Computed values

## GaAs, Cu-for-Ga substitution, in its lowest form at each charge
DD-r²SCAN results
isotropic elastic dipole in charge state -2 with the Fermi level at the VBM (positive for lattice expansion): -1.8 eV

## Hf_Al at the 180° domain wall parallel to (21-30) in hexagonal wurtzite AlN, an IDB* with a kink every 2½ cells, whose step moves those kinks, charge +1, one defect per 82 Å² of wall
r²SCAN+rVV10 results
remark: not checked against measurements
domain-wall propagation barrier in the absence of the defect, at equal wall area: 1.025 eV